| Compound | Space group | Theory | Result |
|---|---|---|---|
| triclinic AuO8P2Tc | #2 | DFT (r2SCAN) | EFG V_zz (Tc) 5.04 ×10²¹ V/m²; Tc quadrupolar asymmetry parameter η_Q 0.81; unsigned quadrupole coupling constant (QCC) of Tc 15.7 MHz; highest pure quadrupole resonance frequency of technetium 2.47 MHz; EFG V_zz (P) -2.23 ×10²¹ V/m²; P quadrupolar asymmetry parameter η_Q 0.77 |
| SrAl2Cl8 | I41/acd | r2SCAN+rVV10 | EFG V_zz (Sr) -1.17 ×10²¹ V/m²; Sr quadrupolar asymmetry parameter η_Q 0.07; unsigned quadrupole coupling constant (QCC) of Sr 8.60 MHz; highest pure quadrupole resonance frequency of strontium 1.43 MHz; EFG V_zz (Al) -0.82 ×10²¹ V/m²; Al quadrupolar asymmetry parameter η_Q 0.08 |
| orthorhombic In6La5Mg | #71 | DFT (r2SCAN) | EFG V_zz (Mg) 0.51 ×10²¹ V/m²; Mg quadrupolar asymmetry parameter η_Q 0.34; unsigned quadrupole coupling constant (QCC) of Mg 2.47 MHz; highest pure quadrupole resonance frequency of magnesium 0.725 MHz |
| orthorhombic ordered LaIn1.5Ga0.5 | #69 | DFT (r2SCAN) | EFG V_zz (Ga) 0.43 ×10²¹ V/m²; Ga quadrupolar asymmetry parameter η_Q 0.06; unsigned quadrupole coupling constant (QCC) of Ga 1.77 MHz; highest pure quadrupole resonance frequency of gallium 0.885 MHz |
| tetragonal InLaNY2 | #123 | DFT (r2SCAN) | EFG V_zz (In) 3.97 ×10²¹ V/m²; In quadrupolar asymmetry parameter η_Q 0.00; unsigned quadrupole coupling constant (QCC) of In 74.1 MHz; highest pure quadrupole resonance frequency of indium 12.3 MHz; EFG V_zz (N) -1.53 ×10²¹ V/m²; N quadrupolar asymmetry parameter η_Q 0.00 |
| Mg3Pt2Ag | P4/mmm | DFT (r2SCAN) | EFG V_zz (Ag) 4.30 ×10²¹ V/m²; Ag quadrupolar asymmetry parameter η_Q 0.00 |
| triclinic C5H15NO6P2 | #2 | r2SCAN+rVV10 | EFG V_zz (N) -4.06 ×10²¹ V/m²; N quadrupolar asymmetry parameter η_Q 0.41; unsigned quadrupole coupling constant (QCC) of N 2.01 MHz; highest pure quadrupole resonance frequency of nitrogen 1.71 MHz |
| LaPO4 | I41/amd | DFT (r2SCAN) | EFG V_zz (La) -10.0 ×10²¹ V/m²; La quadrupolar asymmetry parameter η_Q 0.00; unsigned quadrupole coupling constant (QCC) of La 49.9 MHz; highest pure quadrupole resonance frequency of lanthanum 10.7 MHz; EFG V_zz (P) -0.89 ×10²¹ V/m²; P quadrupolar asymmetry parameter η_Q 0.00 |
| monoclinic Al2GaS6Sc | #15 | DFT (r2SCAN) | EFG V_zz (Sc) 1.05 ×10²¹ V/m²; Sc quadrupolar asymmetry parameter η_Q 0.73; unsigned quadrupole coupling constant (QCC) of Sc 5.56 MHz; highest pure quadrupole resonance frequency of scandium 1.12 MHz; EFG V_zz (Ga) -7.77 ×10²¹ V/m²; Ga quadrupolar asymmetry parameter η_Q 0.24 |
| orthorhombic NiO9P2VZn | #62 | r2SCAN+U | EFG V_zz (Zn) 3.29 ×10²¹ V/m²; Zn quadrupolar asymmetry parameter η_Q 0.01; unsigned quadrupole coupling constant (QCC) of Zn 9.71 MHz; highest pure quadrupole resonance frequency of zinc 2.91 MHz; EFG V_zz (Ni) -3.48 ×10²¹ V/m²; Ni quadrupolar asymmetry parameter η_Q 0.59 |
| monoclinic Cl8Fe2Rh | #8 | r2SCAN+U+rVV10 | EFG V_zz (Rh) 0.92 ×10²¹ V/m²; Rh quadrupolar asymmetry parameter η_Q 0.10 |
| monoclinic C14H6F8Si | #15 | r2SCAN+rVV10 | EFG V_zz (Si) 4.69 ×10²¹ V/m²; Si quadrupolar asymmetry parameter η_Q 0.30 |
| monoclinic AgCaCl4Rb | #11 | r2SCAN+rVV10 | EFG V_zz (Ca) -2.57 ×10²¹ V/m²; Ca quadrupolar asymmetry parameter η_Q 0.60; unsigned quadrupole coupling constant (QCC) of Ca 2.53 MHz; highest pure quadrupole resonance frequency of calcium 0.523 MHz |
| Ba3InAlGe2 | Imm2 | DFT (r2SCAN) | EFG V_zz (In) -6.14 ×10²¹ V/m²; In quadrupolar asymmetry parameter η_Q 0.21; unsigned quadrupole coupling constant (QCC) of In 115 MHz; highest pure quadrupole resonance frequency of indium 19.0 MHz; EFG V_zz (Al) -0.38 ×10²¹ V/m²; Al quadrupolar asymmetry parameter η_Q 0.81 |
| Sc3Pt2Ga3 | P-62m | DFT (r2SCAN) | EFG V_zz (Sc) 3.83 ×10²¹ V/m²; Sc quadrupolar asymmetry parameter η_Q 0.42; unsigned quadrupole coupling constant (QCC) of Sc 20.4 MHz; highest pure quadrupole resonance frequency of scandium 4.29 MHz; EFG V_zz (Ga) -6.49 ×10²¹ V/m²; Ga quadrupolar asymmetry parameter η_Q 0.41 |
| orthorhombic Ca4F5N | #71 | DFT (r2SCAN) | EFG V_zz (N) 1.59 ×10²¹ V/m²; N quadrupolar asymmetry parameter η_Q 0.29; unsigned quadrupole coupling constant (QCC) of N 0.784 MHz; highest pure quadrupole resonance frequency of nitrogen 0.646 MHz |